Crystal; Space group; Theory; Formation energy [eV/atom]
PtFeAs; #189; GGA-PBE; 0.0
Bi3SbSeTe5; #6; PET-OMat-S+D3(BJ) (machine-learned potential); -0.2